Computed values

1. amorphous SiO<sub>2</sub> with 4.1 OH/nm², RuO4 adsorbed on a full inhibitor layer of octylphosphonic acid (bound by OctPO3H2 + OH* → PC8H18O3* + H2O; 4.1 per nm²), less one molecule per cell,, in-plane cell area 1.45 nm²: optB88-vdW//r²SCAN+rVV10 (remark: not checked against measurements; one patch of a glass that a learned potential made; the reference layer relaxed to a lower form; the slab has a lower form) non-dissociative adsorption energy (negative if bound) -0.59 eV